DFT results

Formula; Space group; Functional; Remark; Result
C6H5FN2O2; P21/c, monoclinic; r²SCAN+rVV10; -; "electron effective mass along b 2.2 m_e; electron effective mass along a direction 8° from [101] 3.2 m_e; electron effective mass along a direction 5° from [10−1] 16 m_e"
Y12Ni6Zn; Im-3; r²SCAN; metallic, and in good metals electrons carry most of the heat; "B/G 2.31; longitudinal acoustic velocity 4.03 km s⁻¹; transverse wave speed cT 2.11 km s⁻¹; average sound speed v_avg 2.36 km s⁻¹; Debye temp. 244 K; glass limit of κ_lat 0.55 W m-1 K-1"
LiNiAsO4; Imma, orthorhombic; r²SCAN+U; -; "me* (DOS) 0.43 m_e; effective conduction band density of states (300 K) 7e+18 per cm³; energy offset of the next same-spin conduction band 0.35 eV; hole effective mass 2.6 m_e; mh* (DOS) 3.6 m_e; effective density of states for holes at T = 300 K 1.7e+20 per cm³"
strontium indium oxide Sr3InO; C2/c, monoclinic; r²SCAN+rVV10; -; "In 5s electron count per atom (filled states) 1.7; centroid of the occupied In 5s PDOS (EF = 0) -4.97 eV; In 5p electron count per atom (filled states) 3.3; centroid of the occupied In 5p PDOS (EF = 0) -0.74 eV; O 2p electron count per atom (filled states) 5.4; centroid of the occupied O 2p PDOS (EF = 0) -4.01 eV"
sodium thallium aluminum fluoride Na2TlAlF6; R3, rhombohedral; r²SCAN shifted to the HSE06 gap; -; "direct-transition absorption onset at α = 1 × 10⁴ cm⁻¹ 6.24 eV; calculated energy difference ΔE (absorption onset minus band gap) 0.15 eV; direct-transition absorption onset at α = 10 × 10⁴ cm⁻¹ 6.57 eV; coefficient of direct absorption for 589 nm light 0.00 per μm; ideal solar cell efficiency η (thickness L = 0.5 μm, direct absorption) 0.0 %"
Ba-Pd-Ga compound Ba2Pd3Ga2; C2/m, monoclinic; r²SCAN; -; "minimum Pd–Ga interatomic distance 2.51 Å; minimum Ba–Pd interatomic distance 3.27 Å"
Rb3Ag2NiF9; P-3m1; r²SCAN+U; -; "single-crystal elastic constant C11 108 GPa; single-crystal elastic constant C12 51.8 GPa; single-crystal elastic constant C13 56.8 GPa; single-crystal elastic constant C33 102 GPa; single-crystal elastic constant C44 33.2 GPa; single-crystal elastic constant C14 -7.4 GPa"
gallium neptunium chloride Ga2NpCl6; P42/mnm, tetragonal; r²SCAN+U; -; net spin moment 0.0 μB/atom
lanthanum palladium tin phosphide La2Pd2SnP; P-6m2, hexagonal; r²SCAN; -; "unscreened free-carrier plasma energy ħω_p 3.02 eV; smallest eigenvalue of the unscreened plasma frequency tensor 1.23 eV; lowest plasmon energy 13.14 eV; interband threshold energy Eib 0.46 eV; solar-weighted absorptance of an optically thick sample 53 %; T_vis of a 10 nm film 34 %"
actinium platinum aluminum germanide AcPtAl2Ge; I4mm, tetragonal; r²SCAN; -; "Ac 6d partial density of states at the Fermi level per eV per Ac atom 0.35; Ac 5f partial density of states at the Fermi level per eV per Ac atom 0.076; Pt 5d partial density of states at the Fermi level per eV per Pt atom 0.12; Al 3p partial density of states at the Fermi level per eV per Al atom 0.20; Ge 4s partial density of states at the Fermi level per eV per Ge atom 0.014; Ge 4p partial density of states at the Fermi level per eV per Ge atom 0.16"
FePCl8; Pbcm, orthorhombic; r²SCAN+U+rVV10; -; cell volume per atom 28 Å³ per atom
La-Mg-Cd compound LaMgCd2; Fm-3m, cubic; r²SCAN; -; "La 5d partial density of states at the Fermi level per eV per La atom 0.76; La 4f partial density of states at the Fermi level per eV per La atom 0.12; Cd 4d partial density of states at the Fermi level per eV per Cd atom 0.008"
AlZrBr7; Pc; r²SCAN+rVV10; -; "mean Bader basin volume V_Bader of Al 5.4 Å³; mean Bader basin volume V_Bader of Zr 13.3 Å³; mean Bader basin volume V_Bader of Br 39.1 Å³"
lanthanum copper nickel oxide LaCu3Ni4O12; Im-3, cubic; r²SCAN+U; -; "La 5d partial density of states at the Fermi level per eV per La atom 0.014; La 4f partial density of states at the Fermi level per eV per La atom 0.006; Cu 3d partial density of states at the Fermi level per eV per Cu atom 0.068; Ni 3d partial density of states at the Fermi level per eV per Ni atom 0.21; O 2p partial density of states at the Fermi level per eV per O atom 0.19"
C13H13N5S; P-1, triclinic; r²SCAN+rVV10; -; "Bader partial charge averaged over C sites 0.35 e; Bader partial charge averaged over H sites 0.17 e; Bader partial charge averaged over N sites -1.37 e; Bader partial charge averaged over S sites 0.11 e"
La6SCl8; R-3, rhombohedral; HSE06; -; calculated energy gap 0.0 eV
rubidium potassium osmium oxide Rb2K2OsO4; C2/m, monoclinic; r²SCAN; -; E(VB) − E(VB−1) in the spin channel of the valence-band maximum 0.00 eV
yttrium magnesium cobalt carbide Y2MgCoC; P4/mmm, tetragonal; r²SCAN; -; "unscreened free-carrier plasma energy ħω_p 2.67 eV; smallest eigenvalue of the unscreened plasma frequency tensor 2.53 eV; lowest plasmon energy 13.91 eV; plasmonic figure of merit −ε′/ε″ at 633 nm 0.12; solar-weighted absorptance of an optically thick sample 48 %; T_vis of a 10 nm film 30 %"
NiPt3Zn4; I4/mmm; r²SCAN; -; "spectral extent of optical hyperbolicity 0.00 eV; average interband ε₂ between 800 and 2500 nm 17"
C-type InP3O9; -; r²SCAN; -; single-crystal elastic constant C46 4.6 GPa
vanadium nickel antimonide V2Ni9Sb; P4/mmm, tetragonal; r²SCAN; -; calculated band gap including spin-orbit coupling 0.00 eV
C16H8F6O6S2; P-1, triclinic; r²SCAN+rVV10; -; "me* (DOS) 6.2 m_e; effective conduction band density of states (300 K) 3.9e+20 per cm³; CB1–CB2 separation 1.39 eV; hole effective mass 3.1 m_e; mh* (DOS) 7.2 m_e; effective density of states for holes at T = 300 K 4.9e+20 per cm³"
Y-Mg-Ag compound YMgAg2; Fm-3m, cubic; r²SCAN; -; "CIE 1976 lightness 77; CIELAB a* 14; b* (CIELAB color) 15; metric chroma C*ab 21"
Zr3GeC; Cmcm, orthorhombic; r²SCAN; -; "CIE 1976 lightness 72; CIELAB a* -1; b* (CIELAB color) 1; metric chroma C*ab 1"